Fe4TeSeO12 [Cmmm]; revPBE (remark: doubtful: it includes the strain energy of another functional's geometry); enthalpy of mixing ΔH_mix from the P42/mnm end members Fe2TeO6 and Fe2SeO6: 2.409 meV/atom